DFT results

crystal  case  method  remark  apparent activation energy relative to the separated reactants [eV]  barrier height measured from the adsorbed state [eV]
dried amorphous SiO2, with strained, exposed Si and 1.4 free OH per nm²  reaction [C6H5N]H* + HfCl4 → [C6H5N]HfCl3* + HCl at a full inhibitor layer of aniline (bound by aniline → C6H6N* + H*; 1.4 per nm²), less one molecule per cell,, 1.45 nm² cell  rev-vdW-DF2//r2SCAN+rVV10  not checked against measurements; an unconfirmed saddle; one patch of a glass that a learned potential made; the slab has a lower form  0.51  1.73